Simulation summary

Calculations on Hf3ZrMn2GaSb2 (space group Amm2) with HISS (remark: not the ground state; doubtful: it relaxed to a cell whose proportions differ from the given one's by over 8%) yield a density of states within about 0.4 eV of the Fermi level of 0.321 states/eV per atom, a spin polarisation near the Fermi level of 12.80 % and a largest spin moment on one atom of 4.514 μB.
With DFT-HSE06, we obtain for the (110) facet of Hf₂NbCN₂ (space group I4mm, no. 107) (4.5 Å film) a work function of 2.35 eV.